Calculated properties

Crystal  Space group  Functional  Remark  Mixing energy relative to Li3ClI2 and Li3ClBr2 in the Imm2 structure [meV per atom]
Li3ClIBr  Cc  r²SCAN+SOC  -  3.485
Li6Cl2I3Br  P1  PBEsol+D3  doubtful: it includes the strain energy of another functional's geometry  2.250